Simulation summary

GGA-PBEsol gives Pd2 Si1 Y1 (Pnma) a formation enthalpy of -1.04 eV atom⁻¹.